DFT results

zinc-blende gallium arsenide (F-43m), lead atom occupying a gallium lattice site, q = +1, defect density 1×10²⁰ cm⁻³, without phonon-carrier scattering by HSE06 (partly with r²SCAN force constants) + T-matrix and Boltzmann transport (remark: the same calculation in r2SCAN missed its lab check on dopants that give free carriers; from a small supercell, whose images affect the defect strongly) -> mean phonon-defect scattering rate at 0.5 THz (mass perturbation only) 0.045 ns⁻¹, mean phonon-defect scattering rate at 1 THz (mass perturbation only) 1.2 ns⁻¹, mean phonon-defect scattering rate at 1.5 THz (mass perturbation only) 27 ns⁻¹, mean phonon-defect scattering rate at 2 THz (mass perturbation only) 69 ns⁻¹, mean phonon-defect scattering rate at 3 THz (mass perturbation only) 26 ns⁻¹, mean phonon-defect scattering rate at 4 THz (mass perturbation only) 8.7 ns⁻¹
gas-phase reaction Al(CH3CH(CH2)CH3)2(acac) → Al(CH3CH(CH2)CH3)2 + acac, acac: acetylacetonate by a collision-limit estimate on PBE0-D3(BJ) with Lindemann falloff (remark: not checked against measurements) -> log10(k_max / s⁻¹) at 300 °C in 100 Pa N2, with k_max an upper bound on the rate constant -28.6
vapor-phase BCl2(PH3) splitting into neutral BCl2 and PH3 fragments by PBE0-D3(BJ)//ωB97X-D3(BJ) (remark: not checked against measurements) -> bond strength (BDE, 0 K) 1.02 eV
cubic Mo (molybdenum) (Im-3m), kink in a step parallel to the [1-11] direction on the (110) facet, no reconstruction, (15 10 -3) vicinal surface with 8.7 Å wide terraces and a kink-kink distance of 9.9 Å, average for 8-fold coordinated Mo atoms (neighbors within 3.25 Å) by PBEsol -> atomic shift from the bulk-truncated position perpendicular to the vicinal plane (positive toward the vacuum) -0.20 Å, mean signed deviation of bond lengths from their bulk values -3.0 %, occupied d-band center relative to the Fermi level -2.23 eV
interstitial O near the interface of SiO2 on Si(001) under 1.5% biaxial compression, 6.0 Å into the amorphous SiO2 from interface 1, bonded to 2 Si at charge 0, bonded to 2 Si at charge -2, Fermi level at the VBM of Si, against O2 molecules by HISS (remark: one site in one model; probably a metastable form; the defect moves or rebonds away from this site; not converged with the cell's size; its depth differs with its charge; not checked against measurements) -> E_form(q = -2) 0.13 eV
the gas-phase dissociative ionization e⁻ + Zr(OMe) → Zr + OCH3⁺ (rearranged) + 2 e⁻ by ωB97M-V//ωB97X-D3(BJ) (remark: not checked against measurements; an atom's spin-orbit lowering may be too small) -> 0 K thermochemical threshold energy 11.91 eV
amorphous Ta2O5 with 4.7 OH per nm², reaction O-H* + HfCl4 → O-HfCl3* + HCl at a full inhibitor layer of bis(dimethylamino)dimethylsilane (bound by SiMe2(NMe2)2 + H* → SiC4H12N* + C2H7N; 3.1 per nm²), 1.27 nm² cell, gas at 10 Pa by transition-state theory on optB88-vdW//r²SCAN+rVV10 (remark: not checked against measurements; an unconfirmed saddle; one patch of a glass that a learned potential made; the slab has a lower form; with estimated vibrations) -> Arrhenius activation energy referenced to the adsorbed state at 250 °C 1.35 eV, log10 of the forward rate constant from the adsorbed state (s⁻¹) at 250 °C -2.2, base-10 logarithm of the reactive sticking coefficient, 250 °C -14.1
S absorbed interstitially just beneath the Al3Sc(111) surface with Al/Sc termination, S coverage of 1.1 atoms/nm², most favorable site at most 2.15 Å beneath the surface by RPBE on rescaled rev-vdW-DF2 geometries (remark: the same calculation in rev-vdW-DF2 missed its lab check on pure metals; metastable, as a structure with a displaced host atom lies over 1 eV lower) -> E_abs (S reference: H2S(g) − H2(g), exothermic if < 0) 0.88 eV, ΔE vs. S(ads) 2.68 eV
W substituting for Si at the coincidence interface of tetragonal WSi2(110) with Ti-terminated TiN(111), Γ = 1/0.71 nm⁻² (antisite atoms), 4:9 surface-cell registry, azimuthal rotation 0.2°, TiN strained 1.2% and 0.4% by RPBE (remark: not checked against measurements; an idealized interface, with no sites tried inside the TiN) -> ΔE_seg for the lowest-energy segregation site, bulk WSi2 substitutional reference (negative = attractive) -2.32 eV
4H-silicon carbide (P63mc), zirconium atom occupying a silicon lattice site, Wyckoff 2a site, 4-fold coordinated by C, mean neighbour distance 1.88 Å by DD-RSH-CAM -> distance between Zr and its nearest neighbor C in the 0 charge state 2.10 Å, off-centre displacement of the Zr atom at charge 0 0.07 Å
NH adsorbed on α-quartz SiO2(0001) with 9.7 × 10¹⁴ geminal silanols per cm², coverage 0.70 per nm², reacted: NOH2 (with OH from the surface, on Si) by r²SCAN+rVV10 (remark: this method missed its lab check; other products may be lower) -> reactive adsorption energy relative to the gas-phase molecule (negative = exothermic) -1.31 eV
amorphous indium-zinc oxide (1:1 In:Zn), Zn atom (bonded to 5 O; 2.94 Å from the defect) at interstitial H (charge +1; as a hydroxyl; nearest metals Zn at 2.2 Å, Zn at 2.3 Å, In at 2.4 Å, Zn at 2.8 Å and In at 2.9 Å) by HSE06 on r²SCAN geometries (remark: such values missed their lab check; a learned potential made the glass) -> ⁶⁷Zn C_Q -13.5 MHz
gas-phase reaction MoOCl4 → MoOCl3 + Cl by r²SCAN-D4//PBE0-D3(BJ) -> ΔH_298K of reaction 229.8 kJ/mol
antiferrodistortive STO, strontium vacancy defect adjacent to interstitial hydrogen, charge 0, spin 1/2, about C1 symmetry, nucleus: O with 2 Ti at 1.88 to 1.98 Å and 3 Sr at 2.61 to 2.78 Å, 2.77 Å from the atom with the most spin by HSE06 (remark: this charge is never the stable one; some of the distortion may be the host's own; the sign means little, as η is near 1) -> ¹⁷O NQCC -1.23 MHz, nuclear quadrupole coupling asymmetry η 0.91
freestanding corundum-type Al2O3 (α phase, R-3c) nanosheet with (0001) faces and a thickness of 4 cation layers, indices in the a, b, c = 4.8, 4.8, 13.0 Å setting, adsorbate-free by one-shot HSE06 on r²SCAN+rVV10 orbitals and geometries (remark: not checked against measurements) -> surface energy σ (mean of both faces) 1.75 J/m2, energy relative to the bulk α (corundum, R-3c) phase 533.2 meV per cation
amorphous gallium-zinc oxide (1:5 Ga:Zn), O atom (bonded to 4 Zn at 1.84 to 2.08 Å), pristine, quenched model 2 by r²SCAN with semicore states (remark: such values missed their lab check; a learned potential made the glass) -> ¹⁷O C_Q 1.50 MHz